Compound	Space group	Functional	Elastic stiffness c33 [GPa]	Elastic stiffness c44 [GPa]	Poisson's ratio (Hill)
TiTaCSe<sub>2</sub>	P3m1, no. 156	HSE06+D3(BJ)	124.7	31.05	0.225